C substituting for O near the a-HfO2/a-InGaZnO4 interface, distance from interface 1 into the amorphous InGaZnO4: 0.9 Å by HSE06 (remark: one site in one model; the glass itself may hold the carrier; includes a wider rearrangement of the stack; its depth differs with its charge; this method missed its lab check) => transition level above valence band of amorphous InGaZnO4 (+6/+4) 1.70 eV